With r2SCAN, we obtain for LaAcNi$_{4}$P$_{4}$ (Cmmm, no. 65) a shear modulus of 45 GPa and a Young's modulus of 118 GPa. With r2SCAN, we obtain for Na$_{3}$BiO$_{4}$ (P2/c, no. 13) a shear modulus of 45 GPa and a Young's modulus of 111 GPa. Calculations on Mg$_{2}$HgF$_{6}$ (P$\bar{3}$1m, no. 162) with r2SCAN yield a shear modulus of 28 GPa and a Young's modulus of 75 GPa. Calculations on NaPaXe$_{2}$Cl$_{6}$ (Fm$\bar{3}$m, no. 225) with r2SCAN+rVV10 yield a shear modulus of 5.6 GPa and a Young's modulus of 14.7 GPa. With r2SCAN, we obtain for Rh₂PrSi₂ (I4/mmm) a shear modulus of 89 GPa and a Young's modulus of 221 GPa. Calculations on HP3-SiS$_{2}$ with r2SCAN+rVV10 yield a shear modulus of 22.9 GPa and a Young's modulus of 55.8 GPa. Calculations on Mn$_{4}$BeB$_{4}$ (Immm, no. 71) with r2SCAN yield a shear modulus of 168.4 GPa and a Young's modulus of 380 GPa. With r2SCAN, we obtain for La$_{4}$O$_{5}$Se (P$\bar{3}$m1, no. 164) a shear modulus of 45 GPa and a Young's modulus of 119 GPa. With r2SCAN, we obtain for BaZn$_{2}$S$_{3}$ (P$\bar{4}$m2, no. 115) a shear modulus of 29.2 GPa and a Young's modulus of 76.3 GPa. Calculations on Zr$_{13}$Ni$_{3}$Cu$_{17}$Al (P1, no. 1) with r2SCAN yield a shear modulus of 42 GPa and a Young's modulus of 115 GPa. With r2SCAN, we obtain for GdIr4B4 (P42/n) a shear modulus of 73.9 GPa and a Young's modulus of 202 GPa. With r2SCAN, we obtain for Th$_{4}$Si$_{3}$Te$_{2}$ (P$\bar{3}$m1, no. 164) a shear modulus of 40 GPa and a Young's modulus of 104 GPa. With r2SCAN, we obtain for LuRhC$_{2}$ (Amm2, no. 38) a shear modulus of 74.6 GPa and a Young's modulus of 195 GPa. Calculations on Sm$_{2}$CoAlO$_{6}$ (P2$_{1}$/c, no. 14) with r2SCAN+U yield a shear modulus of 114 GPa and a Young's modulus of 287 GPa. With r2SCAN+rVV10, we obtain for Li$_{2}$HgCl$_{4}$ (I$\bar{4}$2m, no. 121) a shear modulus of 4.9 GPa and a Young's modulus of 13.3 GPa. With PBEsol, we obtain for ThPd$_{2}$Si$_{2}$ (I4/mmm, no. 139) a shear modulus of 70 GPa and a Young's modulus of 184 GPa.